Calculations on VNbO4 (Pc) (under biaxial strain of +1.6% in the (001) plane) with CHGNet 0.3.0 (machine-learned potential) yield a volume of 12 Å³/atom.
Calculations on Co2Ni3Si10 (Immm) with PBE yield a volume of 13 Å³/atom.